DFT results

Crystal; Space group; System; Functional; Theoretical minimum direct energy gap [eV]
AcGaF6; R-3m; at 16 GPa; PBEsol+SOC; 6.780